First-principles data

When HfCl4 adsorbed on NH/TiN(111) (1 ML, adsorbed at the next-layer N sites) (supercell area of 0.93 nm²) is calculated with transition-state theory on rev-vdW-DF2//r2SCAN+rVV10 (remark: not checked against measurements), the Arrhenius E_a for molecular desorption at 250 °C is 1.21 eV, the base-10 logarithm of the rate constant for desorption of the intact molecule in s⁻¹ at 150 °C is 3.3, the base-10 logarithm of the rate constant for desorption of the intact molecule in s⁻¹ at 250 °C is 6.1, the base-10 logarithm of the rate constant for desorption of the intact molecule in s⁻¹ at 350 °C is 8.0 and the base-10 logarithm of the rate constant for desorption of the intact molecule in s⁻¹ at 450 °C is 9.3.